formula; space group; system; theory; remark; result
Mg6Pt2Ag; P-3m1; -; HSE06; -; density of electronic states g(E) within roughly 0.2 eV on either side of the Fermi level 0.305 states/eV per atom
silver nickelate (AgNiO₂); C2/m; (100) face, slab thickness = 5.2 Å; HSE06; doubtful: this k-mesh is coarse for a metal; E_vac − E_CBM 4.63 eV
K₂NaSbO₄(100) surface; I-4; slab thickness = 12.2 Å; HSE06; -; E_vac − E_CBM 2.91 eV
In₂Ga₂BAs₅; I-4m2; -; PBEsol; -; "elastic modulus C44 45.46 GPa; νH 0.284; estimated Vickers hardness (empirical correlation) 5.312 GPa; longitudinal acoustic velocity (polycrystalline average) 4.592 km s⁻¹; polycrystalline transverse sound velocity 2.523 km s⁻¹; Debye characteristic temperature from elastic data 295.9 K"
PdNiCuIn₂; P3m1; -; PBEsol; -; "density of electronic states g(E) within roughly 0.4 eV on either side of the Fermi level 0.474 states/eV per atom; shear modulus (VRH average) 25.00 GPa; E_Hill 70.10 GPa; elastic modulus C11 156.7 GPa; elastic modulus C12 110.6 GPa; elastic modulus C13 79.57 GPa"
LaNi₂BiAs(100) surface; P4/nmm; slab thickness = 4.4 Å; PBEsol+DMFT; -; "maximum long-time d-shell magnetic moment in the paramagnetic phase 0.131 μ_B; largest instantaneous d-shell magnetic moment 1.020 μ_B; quasiparticle mass enhancement 1.335"
ZrTi2Ni4Si4; Immm; -; PET-OMat-S (machine-learned potential); -; "shear modulus (VRH average) 96.32 GPa; E_Hill 242.1 GPa; largest normal-mode wavenumber at the simulation cell's Brillouin-zone center 437.0 1/cm; mixing energy relative to Ti₃Ni₄Si₄ and Zr₃Ni₄Si₄ in the Immm structure -24.20 meV per atom; νH 0.257; longitudinal acoustic velocity (polycrystalline average) 6.992 km s⁻¹"
Sn₃PtS₈; P2/m; -; r²SCAN+D3(BJ); -; volume per atom 22.0 Å³/atom